Simulation summary

Calculations on orthorhombic NbZr3C2N2 in Cmmm with GGA-PBEsol (remark: without LO-TO splitting) yield a top zone-centre optical mode of 630 cm⁻¹.
With r²SCAN, we obtain for Ca2O2BrCl2 in C2/m a Cl–neighbour distance averaged over the 3 closest atoms of 2.824 Å and a Br–neighbour distance averaged over the 3 closest atoms of 3.103 Å.